orthorhombic ZrO2(100)/cubic ZrN(100) stack | r²SCAN+rVV10 (remark: this method missed its lab check) | static permittivity of the film's bulk crystal along the normal 21.5 | electronic permittivity of the film's bulk crystal along the normal 4.96